Calculated properties

Nb5Mn [Cmmm] | PBEsol | lowest optical phonon at the zone centre (negative if imaginary) 126.7 cm⁻¹